First-principles data

Crystal	System	Method	Remark	κL at 300 K with 1 × 10¹⁷ defects/cm³ [W/(m K)]	Lattice thermal conductivity κL (300 K, 1e18 defects/cm³) [W/(m K)]	Lattice thermal conductivity κl (300 K, 1e19 defects/cm³) [W/(m K)]	κL at 300 K with 1 × 10²⁰ defects/cm³ [W/(m K)]
4H-silicon carbide	Si-site Gd (GdSi), 4H phase, silicon k position, q = -1, orientation-averaged, no scattering by free electrons or holes	r2SCAN + T-matrix and Boltzmann transport	this method missed its lab check on dopants that give free carriers; the defect's scattering is probably a little low	425	399	298	132